DFT results

According to HSE, Gd15LuBi16O48 in R3 has a calculated E_gap with SO coupling of 3.66 eV.

According to r²SCAN, an orthorhombic Nb8Ta4O28ClF3(011) slab in Cmmm, orthorhombic has a specific surface energy of 0.86 J m⁻².

According to r²SCAN, rhombohedral magnesium orthotellurate in R-3, rhombohedral has a net magnetization of 0.00 μ_B/atom.

According to GGA-PBEsol, Cr2AlC MAX phase in P63/mmc has a mass per unit volume of 5.51 g/cc, a decomposition energy ΔE_d (compound minus competing phases) of -49 meV per atom and a DOS at the Fermi level of 0.73 per eV per atom. When it is measured, the density is 5.24 g/cm³ (theoretical density from lattice parameters).

According to GGA-PBEsol, TaRh in P4/mmm has a net magnetization of 0.00 μ_B/atom.

According to r²SCAN, a hexagonal Tl2Sr(10-12) slab in P6_3/mmc, hexagonal has an adsorption energy of intact N2 (r²SCAN) of -0.24 eV.

At the an optimally tuned hybrid with spin-orbit coupling level, monoclinic lutetium orthotantalate in P2/c, monoclinic shows a calculated band-gap energy of 6.76 eV.

At the the study of doping limits (r²SCAN+rVV10, against HSE06's band edges) level, tetragonal CdHgMg2Se4 in I-42m, tetragonal shows a depth of the n-type pinning level below the bottom of the conduction band of -0.17 eV and a p-type pinning energy relative to the VBM of 0.22 eV.

According to derived from HSE06, and from the study of doping limits (r²SCAN, against HSE06's band edges), orthorhombic Al2CS in Pna2_1, orthorhombic has an energy difference between the n-type and p-type doping limits of 2.23 eV.

According to r²SCAN+rVV10, a tetragonal ZnMgS2(001) slab in P-4m2, tetragonal has a specific surface energy of 0.85 J m⁻².

According to r²SCAN, orthorhombic La-4310 in Cmce, orthorhombic has a calculated band-gap energy of 0.00 eV.

According to HSE, monoclinic Cr4Al3Mg4BiS16 in P2/m, monoclinic has a net magnetization of 0.00 μ_B/atom.

According to r²SCAN, a neutral vacancy on the Pt sublattice in tetragonal PtNdSi in I4_1md, tetragonal (μ_Pt at the Pt-rich limit) has an E_form of 3.01 eV.

According to r²SCAN, over all directions, rhombohedral Bi2CaSe4 in R-3m, rhombohedral has a CBM effective mass of 0.23 m₀.

According to r²SCAN+rVV10, tetragonal Zr4YN4 in I4/m, tetragonal has a shear modulus of elasticity of 129 GPa and an elastic modulus of 320 GPa.

According to r²SCAN+rVV10, a neutral vacancy on the Pd sublattice in orthorhombic PdK2S2 in Immm, orthorhombic has a change in net spin moment caused by a single vacancy of 0.00 μ_B.